DFT results

At the r2SCAN level, Be<sub>2</sub>Ge<sub>2</sub>As<sub>3</sub>P (C2) shows a K<sub>0</sub> of 80 GPa.
According to r2SCAN, Ba<sub>2</sub>SrH<sub>4</sub>Cl<sub>2</sub> (I4/mmm) has a K<sub>0</sub> of 37 GPa.
At the r2SCAN level, MgSb2O4 (P42/mbc) shows a K<sub>0</sub> of 57 GPa.
At the r2SCAN level, Ac<sub>2</sub>S<sub>3</sub> (Pnma) shows a K<sub>0</sub> of 65 GPa.
According to r2SCAN, ZnSnN2 (Pmc21) has a K<sub>0</sub> of 153 GPa.
According to r2SCAN, Ca<sub>5</sub>ScS<sub>6</sub> (P-3m1) has a K<sub>0</sub> of 67 GPa.
According to r2SCAN+rVV10, As₄CsGe₂Ru₈Ta₇Te₂ (R3̄m) has a K<sub>0</sub> of 128 GPa.
According to r2SCAN+rVV10, Mg<sub>5</sub>N<sub>2</sub>Te<sub>2</sub> (Pbam) has a K<sub>0</sub> of 73 GPa.
At the PBEsol level, Hf<sub>3</sub>Re<sub>3</sub>N (Fd-3m) shows a K<sub>0</sub> of 247 GPa.
At the r2SCAN level, CuHf<sub>3</sub>S<sub>6</sub> (P31m) shows a K<sub>0</sub> of 55 GPa.
According to r2SCAN, GeSi2O6 (C2/c) has a K<sub>0</sub> of 28 GPa.
At the r2SCAN+rVV10 level, Y4GaSe8 (F-43m) shows a K<sub>0</sub> of 43 GPa.
At the r2SCAN level, BiRuS (Pc) shows a K<sub>0</sub> of 125 GPa.
At the r2SCAN level, Li<sub>2</sub>PoO<sub>4</sub> (P4<sub>1</sub>22) shows a K<sub>0</sub> of 64 GPa.
According to r2SCAN, Cu27Pb2Sn24Bi4 (C2/m) has a K<sub>0</sub> of 74 GPa.
At the r2SCAN level, Ti2Cd4N (P-3m1) shows a K<sub>0</sub> of 98 GPa.
At the r2SCAN level, Gd<sub>8</sub>Si<sub>4</sub>O<sub>19</sub> (P1) shows a K<sub>0</sub> of 125 GPa.
According to r2SCAN, Y2Co3Ga (R-3m) has a K<sub>0</sub> of 99 GPa.
At the r2SCAN level, Na2NbSi4O11 (I4/m) shows a K<sub>0</sub> of 62 GPa.
At the r2SCAN+rVV10 level, Hg<sub>9</sub>Cd<sub>9</sub>Zn<sub>2</sub>Te<sub>4</sub>S<sub>16</sub> (P2) shows a K<sub>0</sub> of 57 GPa.
At the r2SCAN level, ZnBe3Se4 (Pmn21) shows a K<sub>0</sub> of 75 GPa.
According to r2SCAN+rVV10, ZrRh2SnSb2 (P-4m2) has a K<sub>0</sub> of 134 GPa.
According to r2SCAN, skutterudite Sn<sub>3</sub>Ir<sub>2</sub>S<sub>3</sub> (R-3) has a K<sub>0</sub> of 114 GPa.
According to r2SCAN, Zn<sub>3</sub>Ga<sub>6</sub>Ge<sub>3</sub>As<sub>4</sub>P<sub>8</sub> (C2) has a K<sub>0</sub> of 81 GPa.